Simulation summary

NbTa2P3, thin film exposing the (10-10) face, ~10 Å thick ({11-20} of the parent hexagonal lattice), outermost Ta replaced by Zr
functional: PBEsol
mean distance to the closest neighbouring atom: 2.527 angstrom
thickness d from the bottommost to the topmost atom: 8.430 angstrom
distance from a substituent to the closest unsubstituted atom of the slab: 2.552 angstrom